Simulation summary

According to PBEsol at r2SCAN's lattice, the (P_In + Mg_In) complex in ZB indium(III) phosphide (C1 geometry, q = -1) (remark: further local modes may be missing) has a ⟨d(P–P)⟩ over 3 P neighbors of the defect P (64-site cell, single k-point) of 2.265 angstrom and a ⟨d(Mg–P)⟩ (defect Mg, 3 neighbors, 64-site cell, 1 k-point) of 2.534 angstrom.